Calculated properties

Y₂Ni₂Al (space group Immm, orthorhombic) | r2SCAN meta-GGA | width of hyperbolic range 0.00 eV | mean interband ε2 from 800 to 2500 nm 37
PdPtTe4 (space group P2/m) | r2SCAN+rVV10 | width of hyperbolic range 0.00 eV | mean interband ε2 from 800 to 2500 nm 46
Mg2RhGa6 (space group P-3m1) | r2SCAN meta-GGA | width of hyperbolic range 0.00 eV | mean interband ε2 from 800 to 2500 nm 53
Mg₈Ag₂In (space group C2/m, monoclinic) | r2SCAN meta-GGA | width of hyperbolic range 0.00 eV | mean interband ε2 from 800 to 2500 nm 62
NiZn₂ (space group Pnma, orthorhombic) | r2SCAN meta-GGA | width of hyperbolic range 0.00 eV | mean interband ε2 from 800 to 2500 nm 38
Y₂Au₂Zn (space group P4/mbm, tetragonal) | r2SCAN meta-GGA | width of hyperbolic range 0.00 eV | mean interband ε2 from 800 to 2500 nm 34
ordered HfGa₀.₇₅Al₀.₂₅ (space group Pmm2, orthorhombic) | r2SCAN meta-GGA | width of hyperbolic range 0.00 eV | mean interband ε2 from 800 to 2500 nm 24
AuInSn (space group P4₂/mmc, tetragonal) | r2SCAN meta-GGA | width of hyperbolic range 0.00 eV | mean interband ε2 from 800 to 2500 nm 45